First-principles data

[LAK ΔSCF on r²SCAN geometries] amorphous In-Ga oxide (In:Ga = 2:1), Ga atom (with a share of the trapped electrons; neighbours O at 1.96, 2.00, 2.02 and 2.02 Å; nearest metal In at 2.77 Å; 1.91 Å from the defect) at an O vacancy holding one H (charge -1; as H on metal; the missing O was bonded to 1 In and 2 Ga; nearest metals In at 1.7 Å, Ga at 1.9 Å, Ga at 2.4 Å, In at 3.2 Å and Ga at 3.4 Å) (remark: not checked against measurements; a learned potential made the glass; it may ionize in a larger cell; metals trap two of the electrons, and in HSE06 such forms are almost never as stable as charge +1; without the cell's charged background, about 0.2 eV higher per unit of positive charge): Ga 2p core-level shift (CLS) from the mean Ga binding energy in the pristine film = -0.85 eV
[HSE06 ΔSCF on r²SCAN geometries] Ga-Zn-O in the amorphous phase (Ga:Zn at. ratio 2:1), Ga atom (neighbours O at 1.82, 1.85, 1.86 and 1.86 Å; nearest metal Ga at 2.94 Å; 3.04 Å from the defect) at interstitial H (charge +1; as a hydroxyl; nearest metals Zn at 2.4 Å, Zn at 2.5 Å, Ga at 2.6 Å, Zn at 2.7 Å and Ga at 3.0 Å) (remark: not checked against measurements; a learned potential made the glass; includes a lasting rearrangement of the glass; without the cell's charged background, about 0.2 eV higher per unit of positive charge): Ga 2p core-level shift (CLS) from the mean Ga binding energy in the pristine film = -0.24 eV
[HSE06 ΔSCF on r²SCAN geometries] amorphous Ga2O3, metal with a share of the trapped electrons at an O vacancy holding one H (charge -1; with two electrons trapped on metals) (remark: not checked against measurements; a learned potential made the glass; without the cell's charged background, about 0.2 eV higher per unit of positive charge; some sites aren't minima in HSE06; some sites include a lasting rearrangement of the glass): Ga 2p BE shift vs. the defect-free film's Ga mean (average of the 8 sites with 4 O as bonded neighbors) = -0.68 eV
[HSE06 ΔSCF on r²SCAN geometries] GaN, tantalum interstitial defect (Ta_i), charge +3, atom: Ga with 3 N at 1.93 to 2.01 Å, 1 Ta at 2.42 Å and 5 Ga at 2.45 to 2.49 Å, part of the defect (remark: such values missed their lab check, which had only other elements; metastable, as the same atoms form a lower defect): Ga 2p binding energy shift with respect to the pristine bulk = 1.49 eV
[r²SCAN ΔSCF] amorphous InGaZnO_x (In/Ga/Zn molar ratio 1/4/1), Ga atom (with a share of the trapped electrons; neighbours O at 1.85, 1.87 and 1.97 Å; nearest metal Ga at 2.42 Å; 1.68 Å from the defect) at an O vacancy holding one H (charge -1; as H on metal; the missing O was bonded to 3 Ga; nearest metals Ga at 1.6 Å, Ga at 1.7 Å, Ga at 2.1 Å, Ga at 3.4 Å and Ga at 3.5 Å) (remark: not checked against measurements; a learned potential made the glass; metals trap two of the electrons, and in HSE06 such forms are almost never as stable as charge +1; without the cell's charged background, about 0.2 eV higher per unit of positive charge): Ga 2p core-level shift (CLS) from the mean Ga binding energy in the pristine film = -0.71 eV
[r²SCAN ΔSCF] amorphous InGaZnO_x (In/Ga/Zn molar ratio 1/1/2), Ga atom (with a share of the trapped electrons; neighbours O at 1.87, 1.90 and 1.90 Å; nearest metal Zn at 2.42 Å; 1.63 Å from the defect) at an O vacancy with one H 3.4 Å away (charge -1; as H on metal; the missing O was bonded to 1 Ga and 3 Zn; the metals nearest to the vacant site are Zn at 1.5 Å, Ga at 1.6 Å, Zn at 2.8 Å, Zn at 3.3 Å and Zn at 3.4 Å) (remark: not checked against measurements; a learned potential made the glass; metals trap two of the electrons, and in HSE06 such forms are almost never as stable as charge +1; without the cell's charged background, about 0.2 eV higher per unit of positive charge): Ga 2p core-level shift (CLS) from the mean Ga binding energy in the pristine film = -0.73 eV
[HSE06 ΔSCF on r²SCAN geometries] In-Ga-O in the amorphous phase (In:Ga at. ratio 1:5), Ga atom (neighbours O at 1.84, 1.84 and 1.84 Å; H at 1.62 Å; nearest metal In at 2.98 Å; 1.59 Å from the defect) at an O vacancy holding one H (charge +1; as H on metal; the missing O was bonded to 1 In and 2 Ga; nearest metals Ga at 1.6 Å, In at 2.3 Å, Ga at 2.7 Å, Ga at 2.9 Å and Ga at 3.2 Å) (remark: not checked against measurements; a learned potential made the glass; includes a lasting rearrangement of the glass; without the cell's charged background, about 0.2 eV higher per unit of positive charge): Ga 2p core-level shift (CLS) from the mean Ga binding energy in the pristine film = 0.34 eV
[r²SCAN ΔSCF] amorphous InGaZnO_x (In/Ga/Zn molar ratio 1/1/4), Ga atom (neighbours O at 1.83, 1.84, 1.84 and 1.87 Å; nearest metal Zn at 3.07 Å), defect-free, melt-quenched sample 5 (remark: not checked against measurements; a learned potential made the glass): Ga 2p core-level shift (CLS) from the mean Ga binding energy in the pristine film = 0.15 eV
[HSE06 ΔSCF] pseudomorphic Al0.25Ga0.75N layer on a GaN(0001) substrate, Ga atom (bonded to 3 N at 1.96 to 2.01 Å; 1.9 Å from the defect's centre; 1.6 Å into the Al0.25Ga0.75N from the interface at the Ga face (0001) of GaN) at an N vacancy (charge 0; spin moment 1 μB; 1.0 Å into the Al0.25Ga0.75N from the interface at the Ga face (0001) of GaN) in a stack (remark: atoms' shifts narrowly missed their lab check; one small model of the interface; the alloy is an ordered stand-in; the mean of any spin-split line; includes this model's interface dipole): Ga 2p core-level shift relative to the mean binding energy inside defect-free GaN = -0.11 eV
[r²SCAN ΔSCF] amorphous InGaZnO_x (In/Ga/Zn molar ratio 2/1/3), Ga atom (neighbours O at 1.81, 1.83, 1.88 and 1.98 Å; nearest metal In at 2.99 Å; 2.44 Å from the defect) at interstitial H (charge +1; as a hydroxyl; nearest metals Ga at 2.4 Å, Zn at 2.6 Å, Zn at 2.7 Å, In at 2.7 Å and Ga at 3.0 Å) (remark: not checked against measurements; a learned potential made the glass; without the cell's charged background, about 0.2 eV higher per unit of positive charge): Ga 2p core-level shift (CLS) from the mean Ga binding energy in the pristine film = 0.25 eV
[r²SCAN ΔSCF] GaAs, silicon replacing arsenic paired with magnesium replacing gallium (Si_As–Mg_Ga), charge 0, atom: Ga with 1 Si at 2.38 Å and 3 As at 2.45 to 2.51 Å, 2.4 Å from the defect (remark: such values missed their lab check, which had only other elements; one k-point can split like atoms by about 0.3 eV; less sure, as charge may have moved towards the hole): Ga 2p binding energy shift with respect to the pristine bulk = -0.29 eV, screening contribution to the Ga 2p binding-energy shift with respect to the pristine crystal = -0.13 eV
[HSE06 ΔSCF on r²SCAN geometries] low-density amorphous structure of InGaZnO4 at 5.24 grams per cubic centimetre, nearest metal to an H on metal at an O vacancy holding one H (charge -1; with two electrons trapped on metals) (remark: not checked against measurements; a learned potential made the glass; without the cell's charged background, about 0.2 eV higher per unit of positive charge; some sites may ionize in a larger cell; some sites include a lasting rearrangement of the glass; most sites are probably less stable than at charge +1): Ga 2p XPS binding-energy shift from the element's average in the defect-free film (mean over 16 Ga-occupied sites) = -0.05 eV, lower end of the range of Ga 2p binding-energy shifts ΔEb at 16 Ga sites (zero at the Ga mean of the film without defects) = -0.49 eV, Ga 2p core-level binding energy shift relative to the Ga average in the defect-free film (maximum over 16 sites where the atom is Ga) = 0.58 eV, site-averaged gallium 2p core-electron binding energy shift (ΔCEBE) for the 13 sites bonded to 3 oxygen and 1 hydrogen atoms, relative to the gallium mean in the defect-free film = -0.01 eV
[HSE06 ΔSCF on r²SCAN geometries] In-Ga-O in the amorphous phase (In:Ga at. ratio 1:2), Ga atom (neighbours O at 1.84, 1.94, 1.95 and 2.01 Å; H at 1.64 Å; nearest metal Ga at 3.06 Å; 1.64 Å from the defect) at an O vacancy holding one H (charge +1; as H on metal; the missing O was bonded to 1 In and 2 Ga; nearest metals Ga at 1.9 Å, In at 2.2 Å, Ga at 2.3 Å, Ga at 3.1 Å and Ga at 3.7 Å) (remark: not checked against measurements; a learned potential made the glass; without the cell's charged background, about 0.2 eV higher per unit of positive charge): Ga 2p core-level shift (CLS) from the mean Ga binding energy in the pristine film = 0.44 eV
[HSE06 ΔSCF on r²SCAN geometries] amorphous In-Ga-Zn oxide (In:Ga:Zn = 2:3:1), Ga atom (with a share of the trapped electrons; neighbours O at 1.88, 1.90 and 1.95 Å; nearest metal In at 2.63 Å; 1.7 Å from the defect) at an O vacancy (charge 0; the missing O was bonded to 1 In, 2 Ga and 1 Zn; nearest metals In at 1.6 Å, Ga at 1.7 Å, Ga at 2.3 Å, Zn at 2.8 Å and Ga at 3.4 Å) (remark: not checked against measurements; a learned potential made the glass): Ga 2p core-level shift (CLS) from the mean Ga binding energy in the pristine film = -0.68 eV
[r²SCAN ΔSCF on HSE06 geometries] amorphous HfO2 on amorphous InGa3Zn2O8, Ga atom (bonded to 4 O at 1.76 to 1.89 Å; 2.8 Å from the defect's centre; 2.0 Å into the amorphous InGa3Zn2O8 from the interface) at an O vacancy with added F (charge +1; 1.1 Å into the amorphous InGa3Zn2O8 from the interface) in a stack (remark: atoms' shifts narrowly missed their lab check; one small model of the interface; includes a wider rearrangement of the stack): Ga 2p core-level shift relative to the same atom in the defect-free structure = 0.27 eV
[HSE06 ΔSCF] amorphous Al2O3 on amorphous In3GaZn2O8, Ga atom (bonded to 4 O at 1.86 to 1.89 Å; 2.9 Å from the defect's centre; 1.2 Å into the amorphous In3GaZn2O8 from the interface) at an O vacancy (charge +2; 1.1 Å into the amorphous In3GaZn2O8 from the interface) in a stack (remark: atoms' shifts narrowly missed their lab check; one small model of the interface; includes a wider rearrangement of the stack): Ga 2p core-electron binding energy shift (ΔCEBE), zeroed at the interior average of the amorphous In3GaZn2O8 film without the defect = 1.01 eV
[HSE06 ΔSCF] a-SiO2 on a-InGaZnO4, Ga atom (bonded to 4 O at 1.81 to 2.00 Å; 2.6 Å from the defect's centre; 4.6 Å into the amorphous InGaZnO4 from the interface) at a Ga vacancy with added 2 H (charge +1; 2.1 Å into the amorphous InGaZnO4 from the interface) in a stack (remark: atoms' shifts narrowly missed their lab check; one small model of the interface; includes a wider rearrangement of the stack; an unsure alignment; atoms move off their sites): Ga 2p core-level shift relative to the same atom in the defect-free structure = 0.99 eV
[LAK ΔSCF on r²SCAN geometries] Ga-Zn-O in the amorphous phase (Ga:Zn at. ratio 1:5), Ga atom (neighbours O at 1.81, 1.84 and 1.85 Å; H at 1.61 Å; nearest metal Zn at 2.95 Å; 1.61 Å from the defect) at an O vacancy holding one H (charge +1; as H on metal; the missing O was bonded to 1 Ga and 3 Zn; nearest metals Zn at 1.9 Å, Ga at 2.0 Å, Zn at 2.0 Å, Zn at 2.4 Å and Zn at 3.1 Å) (remark: not checked against measurements; a learned potential made the glass; without the cell's charged background, about 0.2 eV higher per unit of positive charge): Ga 2p core-level shift (CLS) from the mean Ga binding energy in the pristine film = -0.52 eV
[HSE06 ΔSCF on r²SCAN geometries] Ga-Zn-O in the amorphous phase (Ga:Zn at. ratio 1:2), Ga atom (neighbours O at 1.81, 1.84, 1.87 and 1.88 Å; nearest metal Zn at 2.68 Å), defect-free, melt-quenched sample 6 (remark: not checked against measurements; a learned potential made the glass): Ga 2p core-level shift (CLS) from the mean Ga binding energy in the pristine film = 0.14 eV
[LAK ΔSCF on r²SCAN geometries] amorphous In-Ga oxide (In:Ga = 1:1), Ga atom (with a share of the trapped electrons; neighbours O at 1.83, 1.85 and 1.94 Å; nearest metal In at 2.57 Å; 1.59 Å from the defect) at an O vacancy (charge 0; the missing O was bonded to 1 In and 2 Ga; nearest metals In at 1.3 Å, Ga at 1.6 Å, In at 3.5 Å, Ga at 3.5 Å and Ga at 3.5 Å) (remark: not checked against measurements; a learned potential made the glass; includes a lasting rearrangement of the glass): Ga 2p core-level shift (CLS) from the mean Ga binding energy in the pristine film = -0.35 eV
[PBEsol ΔSCF on r²SCAN geometries] GaP, oxygen replacing phosphorus paired with cadmium replacing gallium (O_P–Cd_Ga), charge -2, atom: Ga with 3 P at 2.42 to 2.53 Å, 1 Cd at 2.79 Å and 1 O at 2.90 Å, 2.8 Å from the defect (remark: such values missed their lab check, which had only other elements; one k-point can split like atoms by about 0.3 eV): Ga 2p binding energy shift with respect to the pristine bulk = -1.35 eV
[LAK ΔSCF on r²SCAN geometries] amorphous InGaZnO_x (In/Ga/Zn molar ratio 2/1/1), Ga atom (neighbours O at 1.80, 1.85, 1.89 and 1.93 Å; nearest metal In at 2.92 Å; 1.67 Å from the defect) at an O vacancy (charge +2; the missing O was bonded to 1 In and 2 Ga; nearest metals Ga at 1.7 Å, Ga at 2.2 Å, In at 2.3 Å, Zn at 3.1 Å and In at 3.3 Å) (remark: not checked against measurements; a learned potential made the glass; includes a lasting rearrangement of the glass; without the cell's charged background, about 0.2 eV higher per unit of positive charge): Ga 2p core-level shift (CLS) from the mean Ga binding energy in the pristine film = 0.28 eV
[HSE06 ΔSCF] (1-100) GaN capped with SiO2, Ga atom (bonded to 1 O at 1.79 Å and 3 N at 1.92 to 1.95 Å; 1.9 Å from the defect's centre; 0.8 Å into the GaN from the interface) at an N dangling bond (backed by three Ga) (charge 0; spin moment 1 μB; 1.0 Å into the GaN from the interface) in a stack (remark: atoms' shifts narrowly missed their lab check; one small model of the interface; the mean of any spin-split line): Ga 2p core-level shift relative to the mean binding energy inside defect-free GaN = 0.02 eV
[r²SCAN ΔSCF] amorphous InGaZnO_x (In/Ga/Zn molar ratio 1/2/1), Ga atom (with a share of the trapped electrons; neighbours O at 1.93, 1.94, 1.97 and 2.06 Å; nearest metal In at 2.72 Å; 1.79 Å from the defect) at an O vacancy with one H 3.3 Å away (charge -1; as H on metal; the missing O was bonded to 2 Ga and 1 Zn; the metals nearest to the vacant site are In at 1.5 Å, Ga at 1.8 Å, Zn at 2.1 Å, In at 3.2 Å and Ga at 3.3 Å) (remark: not checked against measurements; a learned potential made the glass; metals trap two of the electrons, and in HSE06 such forms are almost never as stable as charge +1; without the cell's charged background, about 0.2 eV higher per unit of positive charge): Ga 2p core-level shift (CLS) from the mean Ga binding energy in the pristine film = -0.58 eV